{"formula": "C8H6N2O2Te4", "sg": "P-1", "case": "at p = 8 GPa", "xc": "r2SCAN+D3(BJ)", "d_max from H to its first coordination shell [Å]": 1.090, "volume strain ε_V [%]": -24.03}
{"formula": "MgZnSi2P4O16", "sg": "C2/m", "xc": "PBEsol", "conduction-band effective mass [m₀]": 0.48}
{"formula": "NiAuCuIn", "sg": "P4_2/mmc", "xc": "r²SCAN", "calculated density [g/cm³]": 12.18, "average nearest-neighbor distance ⟨d_NN⟩ [Å]": 2.684}
{"formula": "C3I3N3", "sg": "R-3c", "case": "at p = 4.5 GPa", "xc": "LDA", "calculated E_gap [eV]": 1.4}
{"formula": "KCuF6", "sg": "R-3", "xc": "PET-MAD-S 1.6 (machine-learned potential)", "minimum optical phonon frequency ω_min at the Γ point (imaginary modes negative) [cm⁻¹]": 48.46}
{"formula": "MgHg3SeTe3", "sg": "P3m1", "xc": "PET-MAD-S 1.6 (machine-learned potential)", "volume [Å3/atom]": 34}
{"formula": "Sc6In2N", "sg": "Fm-3m", "case": "(111) plane strained biaxially by -1.5%", "xc": "r²SCAN", "N(E) within ~0.2 eV of E_F [states/eV per atom]": 0.971, "strain energy E_s [meV atom⁻¹]": 5.760, "avg. in-plane stress (+ = tension) [GPa]": -2.997}
{"formula": "In3BN2As2", "sg": "Cm", "xc": "AM05", "N(E) within ~0.2 eV of E_F [states/eV per atom]": 0.100}
{"formula": "TaMoRuIr5", "sg": "Pmm2", "xc": "PBEsol", "N(E) within ~0.2 eV of E_F [states/eV per atom]": 0.505}
{"formula": "AsTe", "sg": "Fm-3m", "xc": "HSE06", "N(E) within ~0.2 eV of E_F [states/eV per atom]": 0.460, "Fermi-surface average of v_F [10⁵ m/s]": 16.71}
{"formula": "C4H4N6Te5", "sg": "P21/c", "xc": "HSE06+D3", "calculated lowest direct band-gap energy E_dir [eV]": 1.279, "direction-averaged hole mass m_h (harmonic mean) [m₀]": 2.473}
{"formula": "MoRh3Al2", "sg": "P4/mmm", "case": "uniaxially strained by -1.5% along [001]", "xc": "HSE06", "calculated E_gap [eV]": 0.0}
{"formula": "BaCF", "sg": "C2/m", "xc": "PET-MAD-S 1.6 (machine-learned potential)", "minimum optical phonon frequency ω_min at the Γ point (imaginary modes negative) [cm⁻¹]": 61.11}
{"formula": "Mg6MnAs2", "sg": "P3", "xc": "MACE-MPA-0 (machine-learned potential)", "G_Hill [GPa]": 13.11, "Hill Young's modulus E_H [GPa]": 35.88, "highest zone-center phonon frequency of the computed cell [cm⁻¹]": 271.1, "relative energy taking the P-62m atomic ordering with 50% unlike-species pairs as zero [meV atom⁻¹]": 25.10, "isotropic Poisson ratio (VRH)": 0.369, "polycrystalline longitudinal elastic wave velocity v_l [km/s]": 4.471}
{"formula": "MgAg3", "sg": "Pmmn", "xc": "EAM (force field)", "remark": "without LO-TO splitting", "maximum zone-center phonon frequency (no LO-TO splitting) [cm⁻¹]": 269}
{"formula": "ZrPd2NiSi4", "sg": "Pm", "xc": "r²SCAN", "N(E) within ~0.2 eV of E_F [states/eV per atom]": 0.348}
{"formula": "Cu2GaAlSe4", "sg": "Aem2", "xc": "HSE06", "calculated lowest direct band-gap energy E_dir [eV]": 0.870}
{"formula": "Sn2Re2Se5Te3", "sg": "P3m1", "case": "at 6 GPa", "xc": "r²SCAN", "calculated E_gap [eV]": 0.0}
{"formula": "Mn3Pt7", "sg": "C2/m", "case": "uniaxially strained by -3% along [010]", "xc": "PET-OMat-S (machine-learned potential)", "volume [Å3/atom]": 15}
{"formula": "Sn2Ge2SeSTe2", "sg": "Pm", "case": "at p = 3 GPa", "xc": "HSE06", "d_max from Se to its first coordination shell [Å]": 2.937, "volume strain ε_V [%]": -6.979}
{"formula": "ZnNi5", "sg": "Cmmm", "case": "uniaxially strained by -1.5% along [100]", "xc": "PBEsol", "lattice parameter a [Å]": 3.450, "unit-cell parameter b [Å]": 10.55, "unit-cell parameter c [Å]": 3.516, "calculated density [g/cm³]": 9.313, "average nearest-neighbor distance ⟨d_NN⟩ [Å]": 2.438, "shortest Ni–neighbor distance in the first coordination shell [Å]": 2.419}
{"formula": "NaIn2Br3", "sg": "C2/c", "case": "56% unlike-species pairs, C2 ordering", "xc": "PBEsol", "remark": "doubtful: it relaxed to a cell whose proportions differ from the given one's by over 8%", "compression modulus [GPa]": 17}
{"formula": "La2GeCl2", "sg": "R-3m", "case": "+2.4% biaxial strain in the (0001) plane", "xc": "HSE06+D3", "lattice parameter a [Å]": 4.461, "unit-cell parameter c [Å]": 27.90, "calculated density [g/cm³]": 4.365, "average nearest-neighbor distance ⟨d_NN⟩ [Å]": 2.998, "shortest La–neighbor distance in the first coordination shell [Å]": 2.978, "d_max from La to its first coordination shell [Å]": 3.078}
{"formula": "indium arsenate", "sg": "C222_1", "xc": "SevenNet-l3i5+D3(BJ) (machine-learned potential)", "E_f [eV atom⁻¹]": -1.3, "experimental value": "InAsO4 (phase not stated): formation enthalpy -233.8 kcal/mol (298 K)"}
{"formula": "MnWN2", "sg": "P6_3/mmc", "xc": "LDA", "N(E) within ~0.2 eV of E_F [states/eV per atom]": 0.453, "G_Hill [GPa]": 209.4, "Hill Young's modulus E_H [GPa]": 518.5, "c11 [GPa]": 649.0, "c12 [GPa]": 196.3, "c13 [GPa]": 156.0}
{"formula": "B5P2AsSb2", "sg": "P1", "case": "56% unlike-species pairs, P1 ordering", "xc": "LDA", "remark": "doubtful: it includes the strain energy of another functional's geometry", "E_f [eV atom⁻¹]": 0.0}
{"formula": "Ir6Cu3AlIn2", "sg": "C2/m", "xc": "PBEsol", "θ_D^el [K]": 292.2}
{"formula": "TiTa2SnS8", "sg": "P2/m", "xc": "r2SCAN+D3(BJ)-ATM", "E_f [eV atom⁻¹]": -1.1}
{"formula": "Ta4SnC2Se", "sg": "P-6m2", "xc": "mBEEF", "N(E) within ~0.2 eV of E_F [states/eV per atom]": 0.363}
{"formula": "FeCoPtAu5", "sg": "Pmm2", "xc": "EAM (force field)", "G_Hill [GPa]": 44.19, "Hill Young's modulus E_H [GPa]": 122.7, "isotropic Poisson ratio (VRH)": 0.389, "polycrystalline longitudinal elastic wave velocity v_l [km/s]": 3.708, "speed of sound (shear waves, polycrystal) [km/s]": 1.582, "θ_D^el [K]": 214.8}
{"formula": "MnAgIn2Te4", "sg": "I-42m", "case": "-1.5% biaxial strain in the (001) plane", "xc": "PET-OMat-S (machine-learned potential)", "volume [Å3/atom]": 35}
{"formula": "MnPtCu2", "sg": "P4/mmm", "case": "at p = 10 GPa", "xc": "vdW-DF", "N(E) within ~0.2 eV of E_F [states/eV per atom]": 0.342, "Fermi-surface average of v_F [10⁵ m/s]": 4.999, "spin polarization P close to the Fermi level [%]": -38.79, "maximum atom-resolved spin moment [μ_B]": 3.887}